Calculated properties

With r²SCAN, we obtain for Cu3AsSe3S in R3m (at 4 GPa) an a-axis length of 7.662 Å, a cell length c of 9.245 Å, a calculated density of 5.665 g/cc, an average nearest-neighbour interatomic distance of 2.278 Å, a minimum first-shell distance around Cu of 2.217 Å and a d_max from Cu to its first coordination shell of 2.352 Å.
Calculations on SnSi6C in P3m1 (at 10 GPa) with GGA-PBEsol yield an a-axis length of 3.572 Å, a cell length c of 12.46 Å, a calculated density of 3.607 g/cc, an average nearest-neighbour interatomic distance of 2.197 Å, a minimum first-shell distance around C of 2.109 Å and a d_max from C to its first coordination shell of 2.153 Å.
Calculations on ZnHfN2 in I-42d with r²SCAN yield an a-axis length of 4.701 Å, a cell length c of 9.727 Å, a calculated density of 8.400 g/cc and an average nearest-neighbour interatomic distance of 2.055 Å.
With r²SCAN, we obtain for NbVFe in Imma ((010) biaxial strain, ε = -2.4%) an a-axis length of 4.779 Å, a lattice parameter b of 5.157 Å, a cell length c of 6.493 Å, a calculated density of 8.288 g/cc, an average nearest-neighbour interatomic distance of 2.505 Å and a minimum first-shell distance around Nb of 2.733 Å.